MgTe (space group Fm-3m) by DFT (PBEsol) => bulk modulus 50 GPa